First-principles data

Within r²SCAN, Ca2FeN2 (calcium iron nitride) in Pnma is found to have a volume per atom of 15.9 A^3/atom.